Simulation summary

FeNaO4Pt (space group Pmc21, no. 26) / r²SCAN+U / shear modulus 75 GPa / Young's modulus 194 GPa
AsBF4Zn2 (space group Cc, no. 9) / r²SCAN+rVV10 / formation energy -2.07 eV/atom
Au3Sb4Sc3 (space group I-43d, no. 220) / r²SCAN+rVV10 / volume 22.1 Å³/atom
LaAlN2 (space group P21/c) / HSE / calculated least direct gap 3.75 eV / density 5.50 g/cm³
NiMn(BO3)2 (space group R-3), temperature: 300 / r²SCAN+U / share of the heat-carrying phonons' scattering that is by four-phonon collisions at 300 K by the Boltzmann equation in r2SCAN+U 3.6 % / free path beyond which half of the heat is carried at 300 K by the Boltzmann equation in r2SCAN+U 62.0 nm
S4Sn5Te (space group Pnma, no. 62) / r²SCAN / lattice thermal conductivity along c at 300 K by the Boltzmann equation in r2SCAN 1.11 W/(m K)
NaSnTe3Y (space group Imm2, no. 44), temperature: 300 / Boltzmann equation in PET-MAD, on a structure that the potential relaxed and DFT didn't / mean lattice thermal conductivity at 300 K by the Boltzmann equation in a learned potential 1.33 W/(m K) / lattice thermal conductivity in its best direction at 300 K by the Boltzmann equation in a learned potential 2.29 W/(m K) / lattice thermal conductivity in its worst direction at 300 K by the Boltzmann equation in a learned potential 0.68 W/(m K) / ratio of the best direction's lattice thermal conductivity to the worst's at 300 K by the Boltzmann equation in a learned potential 3.38 / mean lattice thermal conductivity with one isotope of each element at 300 K by the Boltzmann equation in a learned potential 1.34 W/(m K) / mean width of the phonons, as a share of their frequency, at 300 K by the Boltzmann equation in a learned potential 4.32 %
(310)-oriented BaPt3Zn2 surface (space group Cmcm, no. 63) / r²SCAN+rVV10 / surface energy 1.17 J/m2